DFT results

According to SevenNet-0 (machine-learned potential), O$_{6}$Pb$_{2}$ScTa (P4/mbm, No. 127) (-1% [100] uniaxial strain) has an energy relative to the unstrained structure of 0.773 meV/atom and a uniaxial stress (+ tensile, − compressive) of -1.804 GPa.
According to GFN1-xTB (tight binding), Pt (Fm-3m) (-3.6% uniaxial strain along [001]) has an energy relative to the unstrained structure of -1.248 meV/atom and a uniaxial stress (+ tensile, − compressive) of 0.417 GPa.